{"compound": "a-InGaZnO4 (cooling rate 270 K/ps)", "system": "O atom (bonded to 3 Ga; 3.15 Å from the defect) at interstitial H (charge +1; as a hydroxyl; nearest metals Zn at 2.3 Å, Zn at 2.4 Å, Ga at 2.5 Å, Ga at 2.8 Å and In at 3.2 Å)", "method": "HSE06 on r2SCAN geometries", "remark": "such values missed their lab check; a learned potential made the glass", "C_Q(¹⁷O) [MHz]": 6.34}